At the r2SCAN+rVV10 level, a neutral missing N atom (next to 6 Ti) in rhombohedral Zr$_{2}$Ti$_{2}$CrN$_{5}$ (space group R3m) (vs. pure elements, 40 atoms/cell) (remark: doubtful: it includes the strain energy of another functional's geometry) shows a defect formation enthalpy ΔH$_{f}$ of 3.35 eV.
At the MEAM (force field) level, tetragonal Ti$_{3}$Co$_{2}$ (space group P4/mmm) shows a lowest zone-center optical phonon frequency (negative if imaginary) of 77.20 cm⁻¹.
According to r2SCAN, a neutral missing Al atom (site 2 of 2) in rhombohedral BaPtAl$_{2}$ (space group R3m) (32 atoms/cell) has a DOS near E$_{F}$ (about ±0.4 eV) of 0.612 states/eV per atom.
According to TM, Zn replacing Li in hexagonal LiNbO$_{2}$ (space group P6$_{3}$/mmc) (1 in every 8 substituted) has a computed max. energy gap near E$_{F}$ of 1.378 eV and a computed E$_{gap}$ (HOMO-LUMO) of 0.000 eV.
According to r2SCAN, F substituting for C in CrHfCN (space group P4/mmm) (1 in 8) has a DOS near E$_{F}$ (about ±0.4 eV) of 0.219 states/eV per atom, a total magnetic moment per cell of 0.001 μB and a maximum site-projected spin moment of 3.079 μB.
According to SevenNet-l3i5 (machine-learned potential), the (11$\bar{2}$0) surface plane of trigonal TiNb$_{2}$Ru$_{3}$ (space group P$\bar{3}$m1) (d$_{slab}$ = 4.4 Å) has a surface formation energy of 1.69 J m-2.
According to PET-OMat-S (machine-learned potential), a neutral Mo-on-Mn antisite in MoMn2Al (space group Fm-3m) (32-atom cell, from the pure elements) has a defect formation enthalpy ΔH$_{f}$ of 0.94 eV.
At the r2SCAN level, the (1 1 0) surface plane of tetragonal NaAgC$_{2}$ (space group P4/mmm) (d$_{slab}$ = 10.5 Å) shows an ionisation energy of 5.41 eV.
According to HSE06, the (1 0 0) surface plane of tetragonal CaNi$_{4}$Sb$_{2}$ (space group P4$_{2}$/mnm) (d$_{slab}$ = 7.5 Å) has an E$_{vac}$ − E$_{F}$ of 4.31 eV.
According to r2SCAN, a neutral Ag vacancy in AgGeAsO5 (space group C2/c) (32-atom cell) has a total magnetic moment per cell of 1 μB and a maximum site-projected spin moment of 0.196 μB.
At the HSE06 level, the (1 0 0) surface plane of Li$_{2}$WO$_{4}$-IV (space group C2/c) (d$_{slab}$ = 9.8 Å) shows a computed minimum direct band gap of 5.343 eV.
According to r2SCAN, a neutral missing Mo atom in tetragonal Ti$_{4}$MoNi (space group P4/mmm) (24 atoms/cell) has a mean radial displacement of the defect's first coordination shell (positive outward) of -0.012 Å and a greatest distance moved by any host atom of 0.091 Å.